A gain peak (mostly the O-H stretch of weakly hydrogen-bonded OH bonded to Si; the higher in wavenumber of 2 such) in the infrared difference spectrum (after less before, reacting groups only, field normal to the surface, 20 cm-1 line width) of the step O-H* + RuCpEt(CO)2 → O-Ru(C5H5)(CO)2* + C2H6 on SiO2(101) (α-cristobalite, 4.9 single silanols/nm²) (1.6 nm² surface cell) was studied in r2SCAN+rVV10 (remark: such values missed their lab check in r2SCAN+rVV10; the product may have lower forms), where its harmonic vibrational frequency equals 3824 1/cm.